Calculated properties

Formula  Space group  Method  Result
intermetallic Ru2Ir  Pnma  r2SCAN  bare Drude plasma energy 7.49 eV; smallest eigenvalue of the unscreened plasma frequency tensor 6.98 eV; lowest volume plasmon energy Ep 10.01 eV; solar energy absorption of an opaque layer 28 %; luminous transmittance of a 10 nm thick film 6 %; energy width ΔE of the hyperbolic window 0.00 eV
intermetallic V12Zn3Al  Pmmm  r2SCAN  electric field gradient (EFG) Vzz at aluminum nuclei 0.52 ×10²¹ V/m²; EFG asymmetry (Al) 0.55; magnitude of CQ(Al) 1.85 MHz; position of the highest-frequency peak in the aluminum NQR spectrum 0.526 MHz